Simulation summary

According to LAK on r2SCAN geometries, an O atom (bonded to 1 In, 1 Ga and 1 Zn; 3.49 Å from the defect) at an O vacancy (charge 0; the missing O was bonded to 2 In and 1 Ga; nearest metals In at 1.9 Å, In at 2.0 Å, Ga at 2.9 Å, Zn at 3.9 Å and Zn at 4.0 Å) in low-density amorphous InGaZnO4 (5.53 g/cm³) (remark: such values missed their lab check; a learned potential made the glass) has a ¹⁷O QCC (C_Q) of 4.77 MHz.